gaseous La(OH)(OEt)2⁺, doublet, cation of: diethoxo(hydroxo)lanthanum | ωB97X-D3(BJ) | lowest Hirshfeld spin population on one ethoxo ligand 0.01 | highest Hirshfeld spin population on one ethoxo ligand 0.97